First-principles data

An In atom (with a share of the trapped electrons; neighbours O at 2.13, 2.19, 2.21 and 2.24 Å; nearest metal In at 2.87 Å; 4.19 Å from the defect) at interstitial H (charge -1; as a hydroxyl; nearest metals In at 2.5 Å, In at 2.5 Å, Zn at 2.5 Å, In at 2.8 Å and In at 3.0 Å) in amorphous phase of In-Ga-Zn-O with 4:1:1 cation stoichiometry was studied in r2SCAN (remark: a learned potential made the glass; metals trap two of the electrons, and in HSE06 such forms are almost never as stable as charge +1; includes a lasting rearrangement of the glass), where its additional s electron count in the atom's sphere compared with its defect-free value equals 0.09.

An In atom (with a share of the trapped electrons; neighbours O at 2.18, 2.19, 2.28, 2.31 and 2.52 Å; nearest metal In at 2.91 Å; 1.89 Å from the defect) at an O vacancy with one H 2.5 Å away (charge -1; as H on metal; the missing O was bonded to 2 In, 1 Ga and 1 Zn; the metals nearest to the vacant site are In at 1.8 Å, In at 1.9 Å, In at 2.7 Å, In at 3.3 Å and Ga at 3.6 Å) in amorphous phase of In-Ga-Zn-O with 5:1:3 cation stoichiometry was studied in r2SCAN (remark: a learned potential made the glass; it may ionize in a larger cell; metals trap two of the electrons, and in HSE06 such forms are almost never as stable as charge +1), where its additional s electron count in the atom's sphere compared with its defect-free value equals 0.12.

Within r2SCAN, a Zn atom (with a share of the trapped electrons; neighbours O at 1.98, 2.00 and 2.12 Å; nearest metal Ga at 2.47 Å; 1.71 Å from the defect) at an O vacancy (charge 0; the missing O was bonded to 1 In, 2 Ga and 1 Zn; nearest metals Ga at 1.5 Å, Zn at 1.7 Å, Ga at 2.3 Å, In at 2.3 Å and Ga at 3.5 Å) in amorphous phase of In-Ga-Zn-O with 1:4:1 cation stoichiometry (remark: a learned potential made the glass) is found to have an additional s electron count in the atom's sphere compared with its defect-free value of 0.06.

Within r2SCAN, an In atom (with a share of the trapped electrons; neighbours O at 2.16, 2.17, 2.30 and 2.36 Å; nearest metal Ga at 2.66 Å; 4.73 Å from the defect) at an O vacancy holding one H (charge -1; as H on metal; the missing O was bonded to 2 In and 1 Ga; nearest metals In at 2.0 Å, Ga at 2.2 Å, In at 2.3 Å, In at 3.4 Å and Ga at 3.6 Å) in amorphous In-Ga-Zn oxide (In:Ga:Zn = 3:1:1) (remark: a learned potential made the glass; metals trap two of the electrons, and in HSE06 such forms are almost never as stable as charge +1) is found to have an additional s electron count in the atom's sphere compared with its defect-free value of 0.16.